First-principles data

cubic LiIrIn2 [Fm-3m, #225] (r²SCAN geometry) was studied in PBEsol + Boltzmann transport with a constant relaxation time (remark: the same calculation in r2SCAN missed its lab check on Hall coefficients for a constant mean free path), where its ordinary weak-field Hall coefficient at 295 K (negative if electron-like) equals 1.36 ×10⁻¹⁰ m³/C.